Simulation summary

diamond cubic Si (space group Fd-3m), Cl on Si's site, charge 0, spin 1/2, about C1 symmetry, nucleus: Si with 4 Si at 2.35 to 2.36 Å, 3.63 Å from the atom with the most spin
functional: PBEsol on HSE06 geometries
remark: may be spin-contaminated; the isotropic part lacks core polarization
Fermi-contact hyperfine coupling a for silicon-29: -24.4 MHz
anisotropic part b of the silicon-29 hyperfine interaction (where A∥ = a + 2b): -2.08 MHz

zincblende SiGe (space group #216), manganese at an interstitial site, an ordered alloy, charge +2, spin 5/2, about Td symmetry, nucleus: Si with 4 Ge at 2.40 Å, 6.07 Å from the atom with the most spin, mean of 12 alike
functional: DD-PBE0 on HSE06 geometries
remark: the isotropic part lacks core polarization
Fermi-contact hyperfine coupling a for silicon-29: -0.35 MHz
anisotropic part b of the silicon-29 hyperfine interaction (where A∥ = a + 2b): -0.23 MHz

4H-silicon carbide (space group #186), defect pair of an oxygen-for-carbon substitution and a magnesium-for-silicon substitution, 4H polytype, charge +1, spin 1/2, on the hexagonal site of C and the quasi-cubic site of Si, about C1 symmetry, nucleus: Si with 4 C at 1.86 to 1.90 Å, 1.86 Å from the atom with the most spin
functional: DD-PBE0 on HSE06 geometries
remark: the isotropic part lacks core polarization
Fermi-contact hyperfine coupling a for silicon-29: 23.1 MHz
anisotropic part b of the silicon-29 hyperfine interaction (where A∥ = a + 2b): -0.83 MHz

HfSiO4 (hafnium silicate) (space group #141), defect pair of a phosphorus-for-silicon substitution and a boron-for-silicon substitution, charge +1, spin 1/2, about Cs symmetry, nucleus: Si with 4 O at 1.62 to 1.63 Å, 3.22 Å from the atom with the most spin
functional: DD-PBE0 on HSE06 geometries
remark: the isotropic part lacks core polarization
Fermi-contact hyperfine coupling a for silicon-29: 0.76 MHz
anisotropic part b of the silicon-29 hyperfine interaction (where A∥ = a + 2b): -0.37 MHz

β-silicon nitride (space group #176), cadmium-for-silicon substitution, charge 0, spin 1, about Cs symmetry, nucleus: Si with 4 N at 1.71 to 1.73 Å, 1.73 Å from the atom with the most spin, mean of 3 alike
functional: PBEsol on HSE06 geometries
remark: the isotropic part lacks core polarization
Fermi-contact hyperfine coupling a for silicon-29: 8.39 MHz
anisotropic part b of the silicon-29 hyperfine interaction (where A∥ = a + 2b): 0.14 MHz